Computed values

NaCaVO4 in Cmcm, #63, tin-on-vanadium substitution (Sn_V), 1 in 4
functional: DFT-r2SCAN
remark: doubtful: two programs disagree under PBEsol
total spin moment per cell: 1 Bohr magnetons
max. atomic spin moment ms: 0.357 Bohr magnetons

scheelite-type barium tungsten oxide, iron-on-tungsten substitution (Fe_W), 1 in 4
functional: DFT-PBEsol
total spin moment per cell: 2 Bohr magnetons
max. atomic spin moment ms: 1.231 Bohr magnetons

ZrVPt6 in P4/mmm, #123, neutral zirconium vacancy defect (Va_Zr), 32-atom cell
functional: DFT-PBEsol
remark: doubtful
total spin moment per cell: 2.486 Bohr magnetons

PtS in P42/mmc, Si substituting for S, 1 in 16
functional: DFT-PBEsol
remark: doubtful: the moment doesn't fit the electron count, so bands are partly filled on this k-mesh
total spin moment per cell: 0.764 Bohr magnetons
max. atomic spin moment ms: 0.061 Bohr magnetons

wolframite-type NiMoO4 in P2/c, Li substituting for Ni, 25% Li
functional: PBEsol+SOC
remark: not the ground state
total spin moment per cell: 5.005 Bohr magnetons
max. atomic spin moment ms: 1.234 Bohr magnetons
largest single-atom μ_orb (magnitude): 0.116 Bohr magnetons

sodium metathioborate (NaBS2) in R-3c, #167, lead-on-sodium substitution (Pb_Na), 8.33% Pb
functional: DFT (LDA)
remark: doubtful: the moment doesn't fit the electron count, so bands are partly filled on this k-mesh
total spin moment per cell: 0.890 Bohr magnetons
max. atomic spin moment ms: 0.297 Bohr magnetons

HfMoO4 in I41/amd, #141, bismuth-on-molybdenum substitution (Bi_Mo), 1 in 4
functional: DFT-PBEsol
total spin moment per cell: 5 Bohr magnetons
max. atomic spin moment ms: 1.182 Bohr magnetons

beta-iron disilicide, chlorine-on-iron substitution (Cl_Fe) (site 2 of 2), 1 in 16
functional: r2SCAN+rVV10
total spin moment per cell: 1 Bohr magnetons
max. atomic spin moment ms: 0.404 Bohr magnetons

NaNiSO4F in C2/c, #15, lithium-on-sodium substitution (Li_Na), 1 in 4
functional: WC
remark: not the ground state
total spin moment per cell: 8 Bohr magnetons
max. atomic spin moment ms: 1.655 Bohr magnetons

La3Mn2Sb3O14 in R-3m, #166, bismuth-on-antimony substitution (Bi_Sb), 1 in 6
functional: DFT-PBEsol
total spin moment per cell: 18 Bohr magnetons

delafossite LaCuO2 in R-3m, Cr substituting for Cu, 1 in 8
functional: DFT-r2SCAN
total spin moment per cell: 5 Bohr magnetons

NaICl2 in R-3m, #166, neutral iodine antisite on the sodium site (I_Na), 28-atom cell
functional: DFT-PBEsol
total spin moment per cell: 1.999 Bohr magnetons
max. atomic spin moment ms: 0.711 Bohr magnetons